Simulation summary

r2SCAN gives a free-standing (001) nanofilm (thickness 1.17 nm) of TaAs (space group No. 109) (8 atomic planes, different top and bottom terminations (top: Ta), ordered array of 8.4 F adatoms per nm² on the upper surface) an electronic density of states D(E$_F$) per atom of the conducting material of 0.334 states/(eV atom).